First-principles data

MgSnF6 [No. 148] was studied in GGA-PBEsol, where its bulk modulus equals 18 GPa.
Within rMS-RPBEl, Ta2MoSi2C5 [No. 156] (P3m1-type order, 36% pairs of dissimilar atoms) is found to have a density of states within about 0.4 eV of the Fermi level of 0.397 states/eV per atom.
Within HSE, Co4RhNi [No. 187] is found to have a formation energy of -0.16 eV/atom.
V4Fe5Ge [No. 123] was studied in PET-OMat-S (machine-learned potential) (remark: without LO-TO splitting), where its highest zone-center phonon frequency equals 310 cm-1.
Within OFR2, Ti2ZrRuN4 [P-6m2] (at 6 GPa) is found to have a density of states within about 0.2 eV of the Fermi level of 0.696 states/eV per atom.
Within GGA-PBEsol, PtZn2Cu4 [No. 160] (using the NiZn2Cu4 cell parameters) is found to have a density of states within about 0.2 eV of the Fermi level of 0.320 states/eV per atom.
TiMnSe4 [No. 12] was studied in r2SCAN+rVV10, where its density of states within about 0.2 eV of the Fermi level equals 0.273 states/eV per atom, its spin polarisation near the Fermi level equals 66.59 %, its shear modulus (Hill average) equals 19.51 GPa, its Young's modulus (Hill average) equals 49.28 GPa, its largest spin moment on one atom equals 3.361 μB and its Poisson's ratio (Hill average) equals 0.263.
KLiCrO4 [No. 82] (ε_biax = +2% in the (001) plane) was studied in HSE, where its computed band gap equals 4.59 eV.
Hf5Ga4 [No. 193] (using the Hf5Al4 cell parameters) was studied in vdW-DF3-opt2, where its density of states within about 0.4 eV of the Fermi level equals 0.888 states/eV per atom.
Within r²SCAN, SrSc2ZrO6 [No. 123] is found to have a mean electron effective mass of 0.85 m_e.
Within GGA-PBEsol, Zr2Co3Ni [No. 166] (ε_biax = +0.75% in the (10-10) plane) is found to have a volume of 13.3 Å³/atom.
FeIr4Al3 [P4/mmm] was studied in GGA-PBEsol, where its density of states within about 0.2 eV of the Fermi level equals 0.653 states/eV per atom, its spin polarisation near the Fermi level equals -73.05 %, its shear modulus (Hill average) equals 116.5 GPa, its Young's modulus (Hill average) equals 302.6 GPa, its elastic constant C11 equals 419.0 GPa and its elastic constant C12 equals 135.1 GPa.
BaCu3O4 [No. 65] (+1.5% [001] uniaxial strain) was studied in GGA-PBEsol (remark: doubtful), where its largest spin moment on one atom equals 0.177 μB and its energy relative to the unstrained cell equals 0.378 meV/atom.
CrV3P4 [No. 6] (ε_biax = +1% in the (001) plane) was studied in r²SCAN, where its lattice constant a equals 5.491 Å, its lattice constant b equals 3.186 Å, its lattice constant c equals 6.021 Å, its density equals 5.183 g/cm³, its mean distance to the nearest neighbour equals 2.322 Å and its shortest distance from P to its first shell of neighbours equals 2.299 Å.
Within r²SCAN, SrLiTeF [No. 129] is found to have a formation energy of -2.57 eV/atom.
Within r²SCAN, LuIrAl [P-62m] (-2.4% biaxial strain in the (0001) plane) is found to have a lowest optical phonon at the zone centre (negative if imaginary) of 74.70 cm⁻¹.